DFT results

H-transfer step from adsorbed CH3CH2CH2CH to the Ir(211) surface, CH3CH2CH2CH* → CH3CH2CH2C* + H* by r2SCAN+rVV10//rev-vdW-DF2 (remark: the same calculation in rev-vdW-DF2 missed its lab check) => activation barrier from the adsorbed reactant 0.25 eV
H-transfer step from adsorbed CH3 to the W(110) surface, CH3* → CH2* + H* by rev-vdW-DF2 (remark: not checked against measurements) => reaction energy (each species adsorbed separately) -0.43 eV
electron-impact dissociative attachment of RuF3Cl gas forming RuF2Cl and F⁻ by r2SCAN-D4//ωB97X-D3(BJ) (remark: not checked against measurements; a ground state's spin is unsure) => thermochemical threshold energy at 0 K 0.36 eV
gas-phase dissociative ionization e⁻ + IrCp(CO)(SMe2) → IrCp(SMe2)⁺ + CO + 2 e⁻ by ωB97M-V//ωB97X-D3(BJ) (remark: not checked against measurements; far from the other functionals) => thermochemical threshold energy at 0 K 8.62 eV
polar o-phase (Pca21) HfO2 (100) film with 6 layers of metal ions and vacuum on both sides, polar axis c, with 3 H2O taken up on each face per 25 Å² cell by r2SCAN+rVV10 (remark: not checked against measurements; some molecules are loosely bound and turn easily; sensitive to the arrangement of H; the k-mesh can miss a band edge) => electron affinity (from the bulk band edge, face with the higher vacuum level) 1.45 eV, electron affinity (from the bulk band edge, face with the lower vacuum level) 1.41 eV
the reaction AlH2(acac)* → AlH(acac)* + H* on Al-terminated θ-CuAl2(001), acac: acetylacetonate by harmonic transition-state theory on r2SCAN+rVV10//rev-vdW-DF2 (remark: the same calculation in rev-vdW-DF2 missed its lab check on barriers; the surface itself rearranges) => log10 of the forward rate constant in s⁻¹ (200 °C) 5.0, log10 of the forward rate constant in s⁻¹ (300 °C) 6.4, log10 of the forward rate constant in s⁻¹ (400 °C) 7.4, log10 of the backward rate constant in s⁻¹ (300 °C, per site at unit coverages) 8.7
α-cristobalite SiO2(101) surface with 4.9 single silanols/nm², etch step (*O)Si(OH)3 + HCOOH(g) → *OH + Si(OCHO)(OH)3(g) (HCOOH breaking the last Si-O back bond; once the site has reacted with 2 H2O), 1.63 nm² cell by r2SCAN+rVV10 => length of the new O-H bond in the product 0.97 Å
gas-phase dissociation TaCl4(dmp)⁺ → TaCl4 + dmp⁺ (rearranged), dmp: 3-dimethylaminopropyl by ωB97M-V//ωB97X-D3(BJ) (remark: not checked against measurements; the ion is at best metastable) => dissociation energy at 0 K -0.12 eV
hydroxylated α-Al2O3(0001) (15.3 bridging OH/nm²), surface O atom (bonded to H and Al, and to Nb of the adsorbate; donating 2 H bonds to O; 0.4 Å above the adsorbate-free surface's top heavy atom) beside intact adsorbed NbF5, coverage 0.73 per nm² by r2SCAN on r2SCAN+rVV10 geometries (remark: a bond of the surface opens) => Bader charge of O (ground state) -1.42 e, Bader charge of O (with the core hole, counting its charge) -0.90 e
ScF3(100) at its fivefold site, reaction Sc* + 3 F* + Sn(acac)2(g) → Sc vacancy + ScF2(acac)(g) + SnF(acac)(g) at a top Sc atom (originally bonded to 5 F), 1.62 nm² cell by RPBE//r2SCAN+rVV10 (remark: r2SCAN+rVV10 missed its lab check on which materials etch; the vacancy's form may be peculiar to r2SCAN+rVV10) => overall reaction energy per atom removed 3.41 eV
HfO2/SiO2/Si(110), Hf atom (bonded to 6 O at 2.01 to 2.20 Å; 5.0 Å into the amorphous HfO2 from the SiO2/HfO2 interface nearest the channel's upper face) in a stack by HSE06 ΔSCF (remark: atoms' shifts narrowly missed their lab check; one small model of the interface; a final state kept from drawing electrons into an empty level; the frozen core made Hf's shifts 21% too large in test molecules) => core-level Hf 4f binding-energy shift (relative to the mean line inside the amorphous HfO2) 0.19 eV
carbon (space group Fd-3m), under a constant hydrostatic tension of 2 GPa, in shear on (111) along [11-2], other stresses relaxed, stress and strain counted from the hydrostatic state by r²SCAN => true shear stress (at 21% shear strain) 82.9 GPa, true shear stress (at 24.5% shear strain) 89.6 GPa, true shear stress (at 28% shear strain) 94.3 GPa, true shear stress (at 30.2% shear strain) 96.2 GPa, true shear stress (at 31.5% shear strain) 96.1 GPa, true shear stress (at 32.4% shear strain) 94.6 GPa
the gas-phase oxidative addition Ru(CO)3 + HI → RuHI(CO)3 by ωB97X-D3(BJ) => I-H distance (broken bond, in the product) 3.34 Å, I-H Mayer bond order (broken bond, in the product) 0.00, Ru-I distance (new bond in the product) 2.62 Å, Ru-I Mayer bond order (new bond in the product) 0.85, Ru-H distance (new bond in the product) 1.54 Å, Ru-H Mayer bond order (new bond in the product) 0.91
O vacancy in a stack of monoclinic HfO2(010) sandwiched between TiN(001) electrodes, 9.9 Å from the electrode's outer plane at interface 2, in the monoclinic HfO2, at a site bonded to 3 Hf, 9.4×10¹³ per cm² by LAK (remark: one site in one model; not checked against measurements) => formation energy at the electrode's Fermi level (against O2 molecules) 6.70 eV, scavenging energy to move this site's O into the electrode (negative if favourable) (on an inner site of the electrode's N, which is pushed towards the interface or into it) 6.96 eV, scavenging energy to move this site's O into the electrode (negative if favourable) (in a vacancy of N that the electrode already has) 2.26 eV, energy to move this site's O to the nearer interface (negative if favourable) 1.18 eV
H-terminated Si(111) (one H per top Si atom) with 7.8 H per nm² replaced by Cl, 1.15 nm² cell by r2SCAN+rVV10 (remark: from a provisional projection) => mean Cl-Si ICOHP (added Cl bonded to 1 Si) -7.13 eV, mean Cl-Si bond order ICOBI (added Cl bonded to 1 Si) 0.91
Mg–I pair (neutral atoms, isolated), lowest electronic state found, spin-unrestricted by scalar-relativistic r2SCAN => net number of unpaired spins (0.5 Å apart) 3, net number of unpaired spins (0.6 Å apart) 1, net number of unpaired spins (0.7 Å apart) 1, net number of unpaired spins (0.8 Å apart) 1, net number of unpaired spins (0.9 Å apart) 1, net number of unpaired spins (1 Å apart) 1
2H-molybdenum disulfide (space group P63/mmc), hydrogen-for-sulfur substitution by DD-RSH-CAM (remark: this charge state isn't settled) => distance from the H atom to its nearest neighbour, Mo (charge -2) 1.98 Å, displacement of the H atom from the lattice site (charge -2) 0.66 Å
SiH4(a) + Cl(a) → SiH3(a) + HCl(a) on tetragonal MoSi2(112) (Si-terminated) by RPBE//rev-vdW-DF2 => activation barrier from the separately adsorbed reactants 1.65 eV
amorphous InGaZnO_x (In/Ga/Zn molar ratio 1/1/4), Zn atom (neighbours O at 1.91, 1.93, 2.06, 2.24 and 2.25 Å; nearest metal Ga at 2.87 Å; 2.76 Å from the defect) at interstitial H (charge +1; as a hydroxyl; nearest metals Zn at 2.3 Å, Ga at 2.4 Å, Ga at 2.7 Å, Zn at 2.8 Å and Zn at 3.2 Å) by HSE06 ΔSCF on r2SCAN geometries (remark: not checked against measurements; a learned potential made the glass; includes a lasting rearrangement of the glass; without the cell's charged background, about 0.2 eV higher per unit of positive charge) => core-level Zn 2p binding-energy shift (relative to its element's mean in the defect-free film) 0.06 eV
Cl loss from adsorbed MoOCl4 to give MoOCl3* and Cl* on β-Mo2N(001) with Mo/N termination by optB88-vdW//rev-vdW-DF2 (remark: the same calculation in rev-vdW-DF2 missed its lab check; it probably has a faster way to split) => activation barrier from the adsorbed reactant 0.11 eV, energy of the transition state relative to the gas-phase reactant -6.20 eV
gas-phase dissociative ionization e⁻ + Ir(C4H6) → Ir + 1,3-C4H6⁺ + 2 e⁻, ligand: butadiene by CCSD(T)//ωB97X-D3(BJ) (remark: not checked against measurements; some of this molecule's thresholds have a large triples correction; includes a large, rough spin-orbit shift) => thermochemical threshold energy at 0 K 11.31 eV
a-Ga-Zn-O (cation ratio Ga:Zn = 1:1), Zn atom (bonded to 4 O; 2.84 Å from the defect) at an O vacancy (charge +2; the missing O was bonded to 2 Ga and 2 Zn; nearest metals Ga at 1.8 Å, Ga at 2.4 Å, Zn at 2.5 Å, Zn at 2.8 Å and Zn at 2.8 Å) by LAK on r2SCAN geometries (remark: such values missed their lab check; a learned potential made the glass; includes a lasting rearrangement of the glass) => quadrupole coupling C_Q of ⁶⁷Zn -26.1 MHz
the reaction Al(N(CH3)2)2(Me-amd)* → Al(N(CH3)2)2* + Me-amd* on Al/Ir-terminated IrAl(110), Me-amd: N,N'-dimethylacetamidinate by optB88-vdW//rev-vdW-DF2 (remark: the same calculation in rev-vdW-DF2 missed its lab check) => activation barrier from the adsorbed reactant 0.77 eV, energy of the transition state relative to the gas-phase reactant -2.25 eV
Se–Sn pair (neutral atoms, isolated), lowest electronic state found, spin-unrestricted by scalar-relativistic Hartree-Fock (remark: unlike r2SCAN's) => net number of unpaired spins (0.5 Å apart) 2, net number of unpaired spins (0.6 Å apart) 4